Calculated properties

Calculations on trigonal CrTi3C2As2 in P3m1, #156 with r²SCAN yield an incompressibility of 167 GPa.
With r²SCAN+rVV10, we obtain for tetragonal NbCs2SeBr5 in I4mm, #107 a density-of-states mass of conduction electrons of 2.4 m_0, an effective density of states at the conduction band edge at 300 K of 9.6e+19 per cm³, an energy difference between the first and second conduction bands of 0.60 eV, a valence-band hole effective mass of 1.6 m_0, a m_h* (DOS) of 4.4 m_0 and a N_v at 300 K of 2.3e+20 per cm³.
With r²SCAN+U, we obtain for triclinic V3Ba2HP6O22 in P-1, #2 a stiffness coefficient c11 of 139 GPa, a stiffness coefficient c12 of 48.0 GPa, a stiffness coefficient c13 of 52.3 GPa, a stiffness coefficient c22 of 117 GPa, a stiffness coefficient c23 of 58.7 GPa and a stiffness coefficient c33 of 167 GPa.
With r²SCAN+rVV10, we obtain for orthorhombic Ca4SbNTe in Cmcm, #63 a hull distance of 26 meV per atom, a cohesive energy of 4.18 eV atom⁻¹, a theoretical density of 3.90 g/cm^3 and a heat of formation with spin-orbit effects included of -1.473 eV atom⁻¹.
With r²SCAN, we obtain for Sc2Mn in I4/mmm a nearest-neighbour Sc–Mn distance of 2.94 Å.
With r²SCAN+rVV10, we obtain for hexagonal Ni2Ac2I in P-6m2, #187 a Fermi-level DOS including spin-orbit effects of 0.75 per eV per atom.
Calculations on FePt6Sn in P4/mmm with r²SCAN yield a V_zz(Fe) of -0.60 ×10²¹ V/m², a η_Q(Fe) of 0.16, a V_zz(Sn) of 2.69 ×10²¹ V/m² and a η_Q(Sn) of 0.09.
With r²SCAN, we obtain for PuTaO6 in C2/m a magnitude of the spin contribution to the plutonium magnetic moment in the presence of SOC of 1.06 Bohr magnetons.
Calculations on NaBiMgSe3 in P21/m with r²SCAN+rVV10 yield a theoretical minimum direct energy gap of 1.80 eV and a theoretical band gap in the presence of spin-orbit coupling of 1.01 eV.
Calculations on trigonal RuRhCaO6 in P-31c, #163 with r²SCAN yield an average partial charge on calcium by Bader partitioning of 1.68 e, an average partial charge on rhodium by Bader partitioning of 1.78 e, an average partial charge on ruthenium by Bader partitioning of 2.19 e and an average partial charge on oxygen by Bader partitioning of -0.94 e.
Calculations on orthorhombic IrNiMnV in Pmmm, #47 with r²SCAN yield a magnetization of 0.55 T and a DOS spin polarization at E_F of -48 %.
With r²SCAN shifted to the HSE06 gap, we obtain for monoclinic GeS2O6 in P2_1/c, #14 an index of refraction for b-polarized light (589 nm) of 1.74, a refractive index at 589 nm approximately along c* of 1.75 and a 589 nm refractive index along an indicatrix axis inclined at 4° to a of 1.82.